Calculated properties

| Crystal | Symmetry | Case | Functional | Remark | Result |
|---|---|---|---|---|---|
| TaPt5 | C2/m | - | vdW-DF3-opt2 | - | theoretical VBM–CBM gap 0.00 eV |
| H4SnNI3 | R3 | - | GAM | doubtful | static εr 9.4 |
| MgNiCuZn | F-43m | - | r²SCAN | - | formation enthalpy -0.12 eV atom⁻¹ |
| CsAuSe3 | C2/c | - | DD-r2SCANH | - | theoretical VBM–CBM gap 1.69 eV |
| Cu2ZrBi2 | P-3m1 | - | SOGGA11 | doubtful: it relaxed to a cell whose proportions differ from the given one's by over 8% | formation enthalpy -0.14 eV atom⁻¹ |
| Mg3SeS2 | Cmcm | - | r2SCAN+D4 | - | highest Γ-point phonon frequency of the simulation cell 407.3 cm^-1; ΔH_mix relative to MgSe (P63/mmc) and MgS (P63/mmc) 10.14 meV per atom |
| Hf2W3VC6 | P3m1 | - | PET-OMAD-S (machine-learned potential) | - | VRH shear modulus G 149.9 GPa; VRH Young's modulus 383.4 GPa; c11 461.5 GPa; c12 144.7 GPa; c13 239.0 GPa; c33 439.1 GPa |
| Li4HF3 | Pm-3m | sheared by +0.75% between the [110] and [001] axes | r2SCAN+D4 | without LO-TO splitting | highest phonon wavenumber at q = 0 (without LO–TO splitting) 988 cm^-1 |